r2SCAN ΔSCF on r2SCAN+rVV10 geometries gives a C atom (in C2H6N; bonded to 3 H and N; one of 2 alike) of the adsorbed product of the step SiH(NMe2)3 → SiH(NMe2)2* + NMe2* on bare TiN(100) (coverage 0.86 per nm²) (remark: its lab check passed, but had no case like this; the program warned about the relaxation's electronic state; the product may have lower forms; the hole is probably overscreened in this small cell) a C 1s BE (vs. EF, one-point calibration to experiment) of 286.05 eV.

r2SCAN+rVV10 gives the reaction O-H* + O-Ni(acac)* → (O)2Ni* + Hacac (later ligand exchange; following O-H* + Ni(acac)2 → O-Ni(acac)* + Hacac; the grafted Ni is bonded to one O, one OH and one Si of the surface) on OH-covered a-SiO₂ with 4.1 OH nm⁻² (1.45 nm² slab cell) (remark: a structure isn't fully relaxed; one patch of a glass that a learned potential made) a R(H-O) in the transition-state geometry, new bond of 1.17 Å, a d(O–H) at the TS (bond cleaved) of 1.26 Å, a R(Ni-O) in the transition-state geometry, shorter of the two bonds broken of 1.81 Å, a transition-state interatomic distance of the Ni–O bond broken in the reaction, larger of two values of 1.86 Å and a lower bound on the TS imaginary frequency of 707 cm⁻¹.